rhombohedral lithium niobate (LiNbO3) in R3c, (10-10) surface, LiNbO3-type structure, 13.3 Å slab, relaxed in the 1×1 cell, cut between atomic planes 1.13 Å apart, with O outermost on both sides, on one of the slab's two faces, for the outermost O atom
functional: r²SCAN
remark: a lower magnetic state may have been missed; a lower structure may be missing; may depend on the slab's thickness
distance from oxygen to the closest niobium atom (lesser of 2 distinct values): 1.763 Å
longer of the 2 distinct O–Nb nearest-neighbour distances: 1.764 Å